Computed values

compound  case  theory  remark  result
gas-phase reaction OsO3 → OsO2 + O  -  a collision-limit estimate on ωB97M(2)//PBE0-D3(BJ)  not checked against measurements  upper-limit estimate of log10(k_∞ / s⁻¹) at T = 200 °C -49.3; upper-limit estimate of log10(k_∞ / s⁻¹) at T = 300 °C -37.6; upper-limit estimate of log10(k_∞ / s⁻¹) at T = 400 °C -29.3
low-density a-InGaZnO4 (ρ = 5.24 g/cm³)  Ga atom (bonded to 4 O at 1.82 to 1.96 Å), quenched sample no. 3, free of defects  DFT (r2SCAN)  such values missed their lab check; a learned potential made the glass  ⁷¹Ga quadrupolar coupling constant C_Q 23.0 MHz; quadrupolar asymmetry parameter η_Q 0.28